Computed values

LiGeBiSe3 in P3m1, P3m1 order with 50% unlike pairs by r2SCAN+rVV10+SOC (remark: doubtful: it includes the strain energy of another functional's geometry) -> ΔE relative to the P3m1 ordered structure (33% unlike pairs) -0.149 meV per atom